Simulation summary

compound	symmetry	case	functional	remark	result
D03 Fe3Co	Fm-3m	dilute Al solute	r²SCAN	it replaces Co; with a chemical potential of -0.46 eV for the replaced atom	solution energy relative to the elemental solute -0.69 eV
Zn₂SnSiN₄	Pmn2₁	Al_Sn center, host decomposition products as atomic reservoirs	r2SCAN with HSE06 band edges	further charges may be stable	formation energy with the Fermi level at midgap 0.85 eV
Ca11Si4O18S	I4/mmm	(101) surface, ending in Ca over 2 O, from the bulk band edges	HSE	-	electron affinity 0.87 eV
KPt₂S₃(0001)	R3̄m	top layer K, then 3 S, from the bulk band edges	HSE	-	ionization potential 3.79 eV